Calculated properties

* amorphous HfO₂ loaded with 5.0 nm⁻² HCl, starting from the bare surface, recoil ejection of HfCl3 from the surface, single trajectory, E_recoil = 11.77 eV, HfCl₃ with its bridging ligands kicked collectively along the outward normal, 3 Hf–O + 2 Cl–Hf bonds to the surface, Hf depth 2.27 Å below the top atom, cell area 1.19 nm², 0 K, leaving fragment = kicked atoms + ligands still attached − any lost: r²SCAN molecular dynamics (remark: may be off, as the trajectory didn't conserve energy well; a learned potential made the glass) maximum restoring force on the departing fragment 6.26 eV/Å, rise of the departing fragment at the peak restoring force 0.75 Å
* low-cristobalite SiO₂(101) with 4.9 NH₂ per square nanometre, etch step (*O)3Si(NH2) + HF(g) → (*O)2SiF(NH2) + *OH (HF breaking the Si-O back bond), A_cell = 1.63 nm²: HSE06-D3(BJ)//r²SCAN+rVV10 with a ωB97M-V cluster correction (remark: r2SCAN+rVV10 missed its lab check on barriers; a higher saddle may lie on the way; the saddle covers only a later part of the step; the saddle covers only part of the step; the surface is metastable, as it has a lower form) reverse activation energy 0.55 eV